Simulation summary

AgSiAsS₄ (No. 4) was studied in r2SCAN, where its net magnetic moment μ equals 0.00 μB per atom.
Sr₂MnIF₅ (No. 71) was studied in HSE06, where its computed minimum direct energy gap equals 5.42 eV and its calculated density equals 4.67 g/cm3.
ZrIBr₂ (No. 59) was studied in HSE06, where its computed energy gap equals 0.88 eV.
CsCoFeO₄ (No. 5) was studied in r2SCAN+U, where its largest site-resolved magnetic moment equals 3.54 μB, its saturation magnetization equals 0.00 T and its ferromagnetic stabilization energy relative to the lowest competing magnetic order equals -553.7 meV per magnetic atom.
Within r2SCAN+rVV10, CaBe(OH)₄ (No. 88) is found to have a formation enthalpy of -1.94 eV per atom.
Cr2O3F (Pc) was studied in r2SCAN+U, where its formation enthalpy equals -2.34 eV per atom.
K₂Ra₂V₃F₁₂ (No. 166) was studied in r2SCAN+rVV10 (remark: the magnetic order is undecided), where its largest site-resolved magnetic moment equals 2.22 μB, its saturation magnetization equals 0.13 T and its ferromagnetic stabilization energy relative to the lowest competing magnetic order equals -33 meV per magnetic atom.
Re₅Os₂B₄ (No. 160) was studied in r2SCAN, where its net magnetic moment μ equals 0.00 μB per atom.
Within r2SCAN, Gd₂Pd₂Pb (No. 127) is found to have a G of 27 GPa and a Young's modulus of 73 GPa.
TlCrBr₃ (No. 15) was studied in r2SCAN+rVV10, where its calculated density equals 5.72 g/cm3, its energy relative to competing phases equals 6 meV atom⁻¹ and its cohesive energy equals 3.08 eV per atom.
K₄Nb₄V₂O₁₇ (No. 156) was studied in PET-MAD, harmonic, on a structure that the potential relaxed and DFT didn't, where its lowest zone-center optical phonon frequency (MLIP, imaginary shown as negative) equals -88 1/cm, its ω_max(Γ) (MLIP, no LO-TO splitting) equals 1071 1/cm, its lowest cell-doubling zone-boundary phonon frequency (MLIP, imaginary modes shown as negative) equals -88 1/cm, its largest imaginary phonon frequency from a machine-learning potential (given as negative, 0 if none) equals -88 1/cm and its highest phonon frequency from a machine-learned interatomic potential equals 1071 1/cm.
Within r2SCAN+rVV10, CsAu(CN)₂ (No. 166) is found to have a mean atomic volume of 23.6 Å³/atom.
YNbN₂I₂ (No. 11) was studied in r2SCAN+D4, where its mean atomic volume equals 25.4 Å³/atom.
Within DD-r2SCANH with spin-orbit coupling, TlPbPS₄ (No. 62) is found to have an offset of the lowest direct gap above the band gap computed with DD-r²SCANH of 0.01 eV.
Within PBE, Sc2O3 (C2/c) is found to have a computed minimum direct energy gap of 3.90 eV. When Sc2O3 (bixbyite, Ia-3) is measured, the band gap is 6.3 eV.
Within r2SCAN, anhydrous magnesium perchlorate (Mg(ClO₄)₂) (No. 119) is found to have a formation enthalpy of -0.44 eV per atom. When Mg(ClO4)2 (P21/c) is measured, the formation enthalpy is -588.3 kJ/mol (298 K).
Within HSE06, MgTiMo₂O₆ (No. 44) is found to have a computed energy gap of 1.63 eV.
Rb2Zr4O9 (R-3m) was studied in r2SCAN, where its formation enthalpy equals -3.24 eV per atom.
Within r2SCAN, PbF4 (I41/a) is found to have a calculated density of 7.17 g/cm3, an energy relative to competing phases of 9 meV atom⁻¹ and a cohesive energy of 3.32 eV per atom. Experimentally, PbF4 (I4/mmm) has a density of 6.7 g/cm³ and a cohesive energy of 3.02 eV per atom (heats of formation).
Cs₂Rb₃NaSe₃ (No. 38) was studied in r2SCAN+rVV10, where its mean atomic volume equals 36.8 Å³/atom.
BiFeF₆ (No. 148) was studied in r2SCAN+U, where its interstitial lithium storage capacity equals 69 mAh/g and its average Li insertion potential equals 3.26 V.
Within r2SCAN+U, CrO(SO4) (C2/c) (remark: the magnetic order is undecided) is found to have a largest site-resolved magnetic moment of 1.81 μB, a saturation magnetization of 0.00 T, an absolute value of the spin polarization at EF of 0.0 % and a ferromagnetic stabilization energy relative to the lowest competing magnetic order of -1.5 meV per magnetic atom.
SrLaVTcO₆ (No. 7) was studied in r2SCAN, where its largest site-resolved magnetic moment equals 1.48 μB, its saturation magnetization equals 0.10 T and its ferromagnetic stabilization energy relative to the lowest competing magnetic order equals -198 meV per magnetic atom.
V2ZnC (P63/mmc) was studied in PBE, where its formation enthalpy equals -0.38 eV per atom.